First-principles data

gaseous Si(NMe2)3(NEtMe), name: tris(dimethylamino)(ethylmethylamino)silane
functional: PBE0-D3(BJ)//ωB97X-D3(BJ)
remark: not checked against measurements
first vertical ionization energy: 7.21 eV
ionization energy (adiabatic): 7.04 eV

HCOOH* → CHOH* + O* on EtCp-precovered Ru(0001) (1.9 EtCp/nm²), slab cell with a surface area of 1.59 nm²
functional: harmonic transition-state theory on rev-vdW-DF2
remark: this method missed its lab check on clean surfaces' barriers; any barrier to entering the layer is left out
log10 of the reactive sticking coefficient at 300 °C, neglecting site blocking by the layer: -4.3

a-InZnO (In:Zn = 1:5), Zn atom (bonded to 5 O; 3.42 Å from the defect) at interstitial H (charge -1; as H on metal; nearest metals Zn at 1.6 Å, In at 2.1 Å, Zn at 2.6 Å, Zn at 3.2 Å and Zn at 3.2 Å)
functional: HSE06 on r2SCAN geometries
remark: such values missed their lab check; a learned potential made the glass; usually not the lowest form at this charge
C_Q(⁶⁷Zn): -21.1 MHz

InGaZnO4 (amorphous, low density, 4.75 g/cm³), In atom (bonded to 4 O; 2.72 Å from the defect) at interstitial H (charge -1; as a hydroxyl; nearest metals In at 2.6 Å, Zn at 2.7 Å, In at 2.7 Å, Ga at 3.0 Å and Ga at 3.1 Å)
functional: HSE06 on r2SCAN geometries
remark: such values missed their lab check, which had only other elements; a learned potential made the glass; metals trap two of the electrons, and in HSE06 such forms are almost never as stable as charge +1; the sign means little, as η is near 1
quadrupole coupling constant C_Q of ¹¹⁵In: -117 MHz

180° domain wall of (010) orientation in Hf0.944Ce0.056O2 in its polar orthorhombic Pca2_1 structure, tetragonal component conserved, polar layers matched across the boundary, one sample of random alloy disorder on 216 sites
functional: r2SCAN+rVV10
remark: not checked against measurements
EDW: 404 mJ/m²
mean barrier for the wall to move one step, held flat (with oxygen staying in its cation tetrahedron): 71 mJ/m²

W at the coincidence interface of Ru(0001) with N-terminated wurtzite AlN(000-1), substituting for Ru 1.0 Å from the interface plane, one solute atom per 0.76 nm², matched at 4:3 surface cells, rotated by 30°, AlN strained by 0.5% and 0.5%
functional: r2SCAN
remark: not checked against measurements; an idealized interface, with no sites tried inside the AlN
E_seg relative to a substitutional site in bulk Ru (negative if bound): -0.09 eV

the reactant complex of the gas-phase oxidative addition Ir(acac)(CO) + N2H4 → Ir(acac)(NH2)2(CO), singlet; acac: acetylacetonate
functional: r2SCAN-D4//ωB97X-D3(BJ)
remark: not checked against measurements
enthalpy at 298 K with respect to the infinitely separated reactants: -215.2 kJ/mol

amorphous SiO2 with 4.1 OH per nm², MoO2Br2 adsorbed on a full inhibitor layer of (dimethylamino)trimethylsilane (bound by SiMe3(NMe2) + H* → SiC3H9* + C2H7N; 2.8 per nm²), 1.45 nm² cell
functional: r2SCAN+rVV10
remark: one patch of a glass that a learned potential made; the slab has a lower form
nearest-neighbor distance from the molecule's Mo to inhibitor H: 3.23 angstrom
z(Mo, precursor) − z(top heavy atom, undisturbed layer): 0.7 angstrom
net Bader charge on the adsorbed molecule: -0.01 e